Task: estimate the PBEsol on HSE06 geometries result for a Si dangling bond (backed by three Si, a model of the Pb1 centre) (charge 0; spin moment 1 μB; 1.1 Å into the Si from the interface; nearest its centre are Si at 0.0 Å, Si at 2.3 Å and Si at 2.3 Å) in a stack of Si4O5N2/Si(001) (remark: atoms' shifts narrowly missed their lab check; one small model of the interface).
Answer: initial-state Si 2p binding-energy shift caused by the defect (one atom 4.0 Å from the defect's centre) 0.00 eV and initial-state O 1s binding-energy shift caused by the defect (one atom 4.0 Å from the defect's centre) 0.00 eV

Task: estimate the PBEsol on HSE06 geometries result for an O dangling bond (backed by one Si) with Cl in place of the O (charge 0; 4.0 Å into the amorphous SiO2 from the interface; nearest its centre are Cl at 0.0 Å, Si at 2.0 Å and O at 2.9 Å) in a stack of SiO2 on Si(001) (remark: atoms' shifts narrowly missed their lab check; one small model of the interface).
Answer: initial-state Si 2p binding-energy shift caused by the defect (one atom 2.0 Å from the defect's centre) 0.59 eV, initial-state O 1s binding-energy shift caused by the defect (one atom 2.9 Å from the defect's centre) 0.24 eV, initial-state O 1s binding-energy shift caused by the defect (one atom 3.0 Å from the defect's centre, the lower in value of 2 sorts there) -0.03 eV, initial-state O 1s binding-energy shift caused by the defect (mean over 2 atoms 3.0 Å from the defect's centre, the higher in value of 2 sorts there) 0.27 eV, initial-state O 1s binding-energy shift caused by the defect (one atom 3.2 Å from the defect's centre) -0.34 eV and initial-state O 1s binding-energy shift caused by the defect (one atom 3.4 Å from the defect's centre) -0.07 eV

Q: What does PBEsol on HSE06 geometries give for an O vacancy (charge 0; 0.2 Å into the monoclinic HfO2 from the interface; nearest its centre are Si at 1.4 Å, O at 1.9 Å and Hf at 2.2 Å) in a stack of monoclinic-phase (001) HfO2 on top of a-SiO2 (remark: atoms' shifts narrowly missed their lab check; one small model of the interface)?
A: The initial-state Si 2p binding-energy shift caused by the defect (one atom 1.4 Å from the defect's centre) is -0.74 eV, the initial-state O 1s binding-energy shift caused by the defect (one atom 1.9 Å from the defect's centre) is 0.16 eV, the initial-state Hf 4f binding-energy shift caused by the defect (one atom 2.2 Å from the defect's centre) is -0.06 eV, the initial-state Hf 4f binding-energy shift caused by the defect (one atom 2.5 Å from the defect's centre) is -0.33 eV, the initial-state O 1s binding-energy shift caused by the defect (one atom 2.6 Å from the defect's centre) is 0.03 eV and the initial-state O 1s binding-energy shift caused by the defect (one atom 2.7 Å from the defect's centre) is -0.28 eV.

Q: What does PBEsol on HSE06 geometries give for a Si dangling bond (backed by one Ge, one O and one Si) (charge +1; 1.0 Å into the Si0.5Ge0.5 from the interface; nearest its centre are Si at 0.0 Å, O at 1.6 Å and Si at 2.3 Å) in a stack of film of SiO2 on (001) Si0.5Ge0.5 fully strained to Si (remark: atoms' shifts narrowly missed their lab check; one small model of the interface; the alloy is an ordered stand-in)?
A: The initial-state Si 2p binding-energy shift caused by the defect (one atom 3.9 Å from the defect's centre) is 0.29 eV, the initial-state O 1s binding-energy shift caused by the defect (one atom 3.9 Å from the defect's centre) is 0.30 eV, the initial-state O 1s binding-energy shift caused by the defect (mean over 2 atoms 4.0 Å from the defect's centre) is 0.28 eV and the initial-state Ge 2p binding-energy shift caused by the defect (one atom 4.0 Å from the defect's centre) is 0.27 eV.